We ran DFT (r2SCAN) on the (100) surface of PbBi2Si3O9(TeO3) [P213] and found that its ionization potential is 6.2 eV.

When the (10-1) surface of (NO)(B2F7) [P21] is calculated with r²SCAN+rVV10, the ionization potential is 10.1 eV.

We ran DFT (r2SCAN) on the BiLa2O2 (213) surface [Ibam] and found that its ionization potential is 3.1 eV.

We ran DFT (r2SCAN) on the Tl3PO4 (10-10) surface [P63] and found that its ionization potential is 5.3 eV.

When the chalcopyrite AlCuTe2 (110) surface is calculated with r²SCAN+rVV10, the ionization potential is 5.2 eV.

We ran DFT (r2SCAN) on the Co4Ge3Sb6Se3 (10-11) surface [R-3] (spin-unpolarized) and found that its ionization potential is 5.2 eV.

When the (100) surface of Ba3Ga3N5 [C2/c] is calculated with DFT (r2SCAN), the ionization potential is 2.0 eV.

When the YSiS3 (0001) surface [R-3] is calculated with DFT (r2SCAN), the ionization potential is 6.6 eV.

When the HfGa2MgN4 (01-12) surface [R-3m] is calculated with DFT (r2SCAN), the ionization potential is 4.5 eV.

We ran DFT (r2SCAN) on the (102) surface of ZnGa2SiN4 [I-42m] and found that its ionization potential is 5.6 eV.

When the (010) surface of Zn3CrN4 [Pmn21] (no spin) is calculated with DFT (r2SCAN), the ionization potential is 5.2 eV.

When the (110) surface of La3GaO6 [Cmc21] is calculated with DFT (r2SCAN), the ionization potential is 5.0 eV.

We ran DFT (r2SCAN) on the MgB12C2 (101) surface [Imma] and found that its ionization potential is 3.7 eV.

When the Cu3YTe3 (0001) surface [R-3] is calculated with DFT (r2SCAN), the ionization potential is 4.9 eV.

We ran DFT (r2SCAN) on the TiZnN2 (110) surface [Pna21] and found that its ionization potential is 4.9 eV.

We ran DFT (r2SCAN) on the β-K2SO4-type Ba2SiO4 (001) surface and found that its ionization potential is 3.9 eV.